Calculated properties

r2SCAN+rVV10 run on low-cristobalite SiO₂(101) (single-silanol coverage: 4.9 nm⁻²), band of the antisymmetric C-H stretch of CH3 bonded to N (the higher in wavenumber of 2 such; 9 modes per cell) at the reacting site after the step Zn-O-H* + Hf(NMe2)4 → Zn-O-Hf(NMe2)3* + HNMe2 (earlier: ZnMe2 binds at O-H and loses Me as CH4, then H2O replaces the grafted group's Me with OH, releasing CH4), 1.6 nm² cell (remark: such values missed their lab check in r2SCAN+rVV10; the product may have lower forms) finished: harmonic wavenumber of the band's lowest mode = 2995 cm-1, harmonic wavenumber of the band's highest mode = 3087 cm-1